Calculated properties

* ZnEt2 adsorbed on bare β-Si3N4(0001), coverage 0.67 per nm², intact: r2SCAN+rVV10 (remark: the surface is metastable, as it has a lower form; at best metastable, as a reacted form is lower in r2SCAN+rVV10) shortest bond from adsorbate H to surface Si 1.77 Å, largest change in C-H bond length on adsorption 0.069 Å, largest change in C-C bond length on adsorption -0.034 Å, largest change in Zn-C bond length on adsorption 0.010 Å